Formula; Space group; Case; Theory; Remark; Defect formation energy [eV]
trigonal In3Al3As2Sb4; P3m1, no. 156; neutral vacancy on the Al sublattice (site 2 of 3), 48-atom cell, from the pure elements; PET-OMat-S+D3(BJ) (machine-learned potential); -; 2.43
K2AgBiSb2; P-4m2; neutral Ag vacancy, 24-atom cell, from the pure elements; PET-OMat-S (machine-learned potential); -; 0.28
cubic HfPtSi; F-43m, no. 216; neutral native Si interstitial, 24-atom cell, from the pure elements; DFT (PBEsol); doubtful: it includes the strain energy of another functional's geometry; 2.87
hexagonal lanthanum oxide; P-3m1, no. 164; neutral interstitial Cu atom, 30-atom cell, La-rich; DFT (PBEsol); -; 4.13
trigonal SnSi5C6; P3m1, no. 156; neutral vacancy on the Si sublattice (site 3 of 5), 48-atom cell, from the pure elements; DFT (PBEsol); -; 7.13
CsAgF3; I4/mcm; neutral Cs vacancy, 30-atom cell, from the pure elements; r2SCAN+SOC; doubtful: it includes the strain energy of another functional's geometry; 5.47
cubic Mg2SiO4 (magnesium orthosilicate); Fd-3m, no. 227; neutral vacancy on the Si sublattice, 56-atom cell, from the pure elements; MACE-MPA-0+D3(BJ) (machine-learned potential); -; 15.77
Cs2SnI6; Fm-3m; neutral Cs interstitial, 36-atom cell, from the pure elements; DFT-LDA; doubtful: it includes the strain energy of another functional's geometry; -3.08